First-principles data

According to r2SCAN+SOC, Fr2ZnS2 in Ibam has an energy separation of the spin-split valence bands of 0.00 meV, a coefficient α of the SOC-induced valence-band spin splitting of 0.00 eV Å, a spin-orbit-induced spin splitting in the conduction band of 0.00 meV and a conduction-band spin-splitting constant α of 0.00 eV Å.
According to r2SCAN+SOC, Cs2C3HO3N3·2H2O in Imm2 has an energy separation of the spin-split valence bands of 0.00 meV and a spin-orbit-induced spin splitting in the conduction band of 0.00 meV.
According to r2SCAN+SOC, Ga5Bi3O12 in Ia-3d has an energy separation of the spin-split valence bands of 0.00 meV, a coefficient α of the SOC-induced valence-band spin splitting of 0.00 eV Å, a spin-orbit-induced spin splitting in the conduction band of 0.00 meV and a conduction-band spin-splitting constant α of 0.00 eV Å.
According to r2SCAN+SOC, C8H7N3O3S in P-1 has an energy separation of the spin-split valence bands of 0.00 meV, a coefficient α of the SOC-induced valence-band spin splitting of 0.00 eV Å, a spin-orbit-induced spin splitting in the conduction band of 0.00 meV and a conduction-band spin-splitting constant α of 0.00 eV Å.
At the r2SCAN+SOC level, ThBa2S6 in P42/nmc shows an energy separation of the spin-split valence bands of 0.00 meV, a coefficient α of the SOC-induced valence-band spin splitting of 0.00 eV Å, a spin-orbit-induced spin splitting in the conduction band of 0.00 meV and a conduction-band spin-splitting constant α of 0.00 eV Å.
According to r2SCAN+SOC, C4H3CuI2N2 in P212121 has an energy separation of the spin-split valence bands of 4 meV, a spin-orbit-induced spin splitting in the conduction band of 3 meV and a conduction-band spin-splitting constant α of 0.07 eV Å.
According to r2SCAN+SOC, V3AlO9 in C2/c has an energy separation of the spin-split valence bands of 0.00 meV, a coefficient α of the SOC-induced valence-band spin splitting of 0.00 eV Å, a spin-orbit-induced spin splitting in the conduction band of 0.00 meV and a conduction-band spin-splitting constant α of 0.00 eV Å.
According to r2SCAN+SOC, CdK2RbH5 in I4/mcm has an energy separation of the spin-split valence bands of 0.00 meV, a coefficient α of the SOC-induced valence-band spin splitting of 0.00 eV Å, a spin-orbit-induced spin splitting in the conduction band of 0.00 meV and a conduction-band spin-splitting constant α of 0.00 eV Å.
According to r2SCAN+SOC, CrKRbO4 in P21/m has an energy separation of the spin-split valence bands of 0.00 meV, a coefficient α of the SOC-induced valence-band spin splitting of 0.00 eV Å, a spin-orbit-induced spin splitting in the conduction band of 0.00 meV and a conduction-band spin-splitting constant α of 0.00 eV Å.
At the r2SCAN+SOC level, Mg4Te3Se in P-4m2 shows an energy separation of the spin-split valence bands of 0.00 meV and a spin-orbit-induced spin splitting in the conduction band of 0.00 meV.
At the r2SCAN+SOC level, C3H4N4 in P-1 shows an energy separation of the spin-split valence bands of 0.00 meV, a coefficient α of the SOC-induced valence-band spin splitting of 0.00 eV Å, a spin-orbit-induced spin splitting in the conduction band of 0.00 meV and a conduction-band spin-splitting constant α of 0.00 eV Å.
At the r2SCAN+SOC level, In2NaI3 in Immm shows an energy separation of the spin-split valence bands of 0.00 meV, a coefficient α of the SOC-induced valence-band spin splitting of 0.00 eV Å, a spin-orbit-induced spin splitting in the conduction band of 0.00 meV and a conduction-band spin-splitting constant α of 0.00 eV Å.
According to r2SCAN+SOC, CdHgMg2S4 in I-42m has an energy separation of the spin-split valence bands of 2 meV, a coefficient α of the SOC-induced valence-band spin splitting of 0.13 eV Å and a spin-orbit-induced spin splitting in the conduction band of 0.00 meV.
According to r2SCAN+SOC, monoclinic WCaSr2O6 has an energy separation of the spin-split valence bands of 0.00 meV, a coefficient α of the SOC-induced valence-band spin splitting of 0.00 eV Å, a spin-orbit-induced spin splitting in the conduction band of 0.00 meV and a conduction-band spin-splitting constant α of 0.00 eV Å.
According to r2SCAN+SOC, PtK2S2 in Immm has an energy separation of the spin-split valence bands of 0.00 meV, a coefficient α of the SOC-induced valence-band spin splitting of 0.00 eV Å, a spin-orbit-induced spin splitting in the conduction band of 0.00 meV and a conduction-band spin-splitting constant α of 0.00 eV Å.
At the r2SCAN+SOC level, Pb5Bi17O43P5 in Cm shows an energy separation of the spin-split valence bands of 13 meV, a spin-orbit-induced spin splitting in the conduction band of 6 meV and a conduction-band spin-splitting constant α of 0.21 eV Å.
According to r2SCAN+SOC, SrTaO2N in Pmc21 has an energy separation of the spin-split valence bands of 0.00 meV, a spin-orbit-induced spin splitting in the conduction band of 64 meV and a conduction-band spin-splitting constant α of 0.66 eV Å.
According to r2SCAN+SOC, GaBiCs2Br6 in I4/m has an energy separation of the spin-split valence bands of 0.00 meV, a coefficient α of the SOC-induced valence-band spin splitting of 0.00 eV Å, a spin-orbit-induced spin splitting in the conduction band of 0.00 meV and a conduction-band spin-splitting constant α of 0.00 eV Å.
According to r2SCAN+SOC, BaBe2B2O6 in Fddd has an energy separation of the spin-split valence bands of 0.00 meV, a coefficient α of the SOC-induced valence-band spin splitting of 0.00 eV Å, a spin-orbit-induced spin splitting in the conduction band of 0.00 meV and a conduction-band spin-splitting constant α of 0.00 eV Å.
At the r2SCAN+SOC level, Hg2Cr2O8·H2O in C2/c shows an energy separation of the spin-split valence bands of 0.00 meV, a coefficient α of the SOC-induced valence-band spin splitting of 0.00 eV Å, a spin-orbit-induced spin splitting in the conduction band of 0.00 meV and a conduction-band spin-splitting constant α of 0.00 eV Å.
At the r2SCAN+SOC level, AlCs2BS4 in Fddd shows an energy separation of the spin-split valence bands of 0.00 meV, a coefficient α of the SOC-induced valence-band spin splitting of 0.00 eV Å, a spin-orbit-induced spin splitting in the conduction band of 0.00 meV and a conduction-band spin-splitting constant α of 0.00 eV Å.
At the r2SCAN+SOC level, KAlWO5 in C2/c shows an energy separation of the spin-split valence bands of 0.00 meV, a coefficient α of the SOC-induced valence-band spin splitting of 0.00 eV Å, a spin-orbit-induced spin splitting in the conduction band of 0.00 meV and a conduction-band spin-splitting constant α of 0.00 eV Å.
At the r2SCAN+SOC level, La2O2(SeO4) in C2/c shows an energy separation of the spin-split valence bands of 0.00 meV, a coefficient α of the SOC-induced valence-band spin splitting of 0.00 eV Å, a spin-orbit-induced spin splitting in the conduction band of 0.00 meV and a conduction-band spin-splitting constant α of 0.00 eV Å.
At the r2SCAN+SOC level, Ta2CaLi2O7 in Cmcm shows an energy separation of the spin-split valence bands of 0.00 meV, a coefficient α of the SOC-induced valence-band spin splitting of 0.00 eV Å, a spin-orbit-induced spin splitting in the conduction band of 0.00 meV and a conduction-band spin-splitting constant α of 0.00 eV Å.
According to r2SCAN+SOC, Cr2Bi6O15 in Ccc2 has an energy separation of the spin-split valence bands of 6 meV, a spin-orbit-induced spin splitting in the conduction band of 7 meV and a conduction-band spin-splitting constant α of 0.09 eV Å.
According to r2SCAN+SOC, BiSbO4 in P21/c has an energy separation of the spin-split valence bands of 0.00 meV, a coefficient α of the SOC-induced valence-band spin splitting of 0.00 eV Å, a spin-orbit-induced spin splitting in the conduction band of 0.00 meV and a conduction-band spin-splitting constant α of 0.00 eV Å.
At the r2SCAN+SOC level, Al2Ga2Sb2O9 in Pbam shows an energy separation of the spin-split valence bands of 0.00 meV, a coefficient α of the SOC-induced valence-band spin splitting of 0.00 eV Å, a spin-orbit-induced spin splitting in the conduction band of 0.00 meV and a conduction-band spin-splitting constant α of 0.00 eV Å.
At the r2SCAN+SOC level, PdHgLi2F8 in Cmmm shows an energy separation of the spin-split valence bands of 0.00 meV, a coefficient α of the SOC-induced valence-band spin splitting of 0.00 eV Å, a spin-orbit-induced spin splitting in the conduction band of 0.00 meV and a conduction-band spin-splitting constant α of 0.00 eV Å.
According to r2SCAN+SOC, Cs2RbTaPo4 in I-42m has an energy separation of the spin-split valence bands of 5 meV, a coefficient α of the SOC-induced valence-band spin splitting of 0.18 eV Å, a spin-orbit-induced spin splitting in the conduction band of 5 meV and a conduction-band spin-splitting constant α of 0.17 eV Å.
According to r2SCAN+SOC, PtY6I10 in P-1 has an energy separation of the spin-split valence bands of 0.00 meV, a coefficient α of the SOC-induced valence-band spin splitting of 0.00 eV Å, a spin-orbit-induced spin splitting in the conduction band of 0.00 meV and a conduction-band spin-splitting constant α of 0.00 eV Å.
At the r2SCAN+SOC level, InPbKCl6 in P-31c shows an energy separation of the spin-split valence bands of 0.00 meV, a coefficient α of the SOC-induced valence-band spin splitting of 0.00 eV Å, a spin-orbit-induced spin splitting in the conduction band of 0.00 meV and a conduction-band spin-splitting constant α of 0.00 eV Å.
According to r2SCAN+SOC, TiOCl3 in P21 has an energy separation of the spin-split valence bands of 7 meV and a spin-orbit-induced spin splitting in the conduction band of 0.00 meV.